Calculated properties

We ran DFT (r2SCAN) on an O atom (bonded to 4 In; 3.36 Å from the defect) at an O vacancy (charge 0; the missing O was bonded to 3 In and 1 Ga; nearest metals Ga at 1.6 Å, In at 2.0 Å, In at 2.3 Å, In at 2.7 Å and Ga at 3.4 Å) in amorphous In-Ga oxide (In:Ga = 3:1) (remark: such values missed their lab check; a learned potential made the glass; it may ionize in a larger cell) and found that its electric quadrupole coupling constant C_Q of the O-17 nucleus is -2.34 MHz and its electric field gradient asymmetry parameter is 0.64.